According to r²SCAN, ZrO2 (space group P42/nmc) (tetragonal structure, in tension along [110], other stresses relaxed) has a minimum eigenvalue of the acoustic tensor at 2.5% tensile strain of 11.9 GPa. According to r²SCAN, ZrAl3 (space group I4/mmm) (D023 structure, in tension along [001], other stresses relaxed) has a minimum eigenvalue of the acoustic tensor at 10% tensile strain of 53.9 GPa and a minimum eigenvalue of the acoustic tensor at 12.5% tensile strain of 47.2 GPa. At the r²SCAN level, zinc(II) selenide (space group F-43m) (under uniaxial tension along [110], all other stress components relaxed) shows a minimum eigenvalue of the acoustic tensor at 22.5% tensile strain of 2.1 GPa. According to GGA-PBEsol, cobalt (space group P6$_{3}$/mmc) (relaxed [0001] tensile loading at a fixed hydrostatic pressure of 4 GPa, with the pressurized crystal as the stress and strain reference) (remark: past the first instability in PBEsol) has a minimum eigenvalue of the acoustic tensor at 12.5% tensile strain of 35.0 GPa and a minimum eigenvalue of the acoustic tensor at 20% tensile strain of -2.4 GPa. At the r²SCAN level, hafnium diboride (space group P6/mmm) (AlB$_{2}$-type crystal, [1-100] shear loading on (0001), cell otherwise free to relax) shows a ρv² of the slowest elastic wave under 14% shear strain of 131.1 GPa and a ρv² of the slowest elastic wave under 21% shear strain of 61.9 GPa. At the r2SCAN+rVV10 level, zirconium(IV) sulfide (space group P-3m1) (1T, tension along [0001], other stresses relaxed) shows a minimum eigenvalue of the acoustic tensor at 8.8% tensile strain of 1.3 GPa. At the r²SCAN level, indium(III) arsenide (space group F-43m) (under [111] uniaxial compressive stress) shows a stiffness of the softest long-wavelength acoustic mode at 12% compressive strain of 12.6 GPa and a stiffness of the softest long-wavelength acoustic mode at 18% compressive strain of 7.6 GPa. According to r²SCAN, zirconium disilicide (space group Cmcm) (C49 structure, axes c < a < b, in tension along [010], other stresses relaxed) has a minimum eigenvalue of the acoustic tensor at 17.5% tensile strain of 21.5 GPa.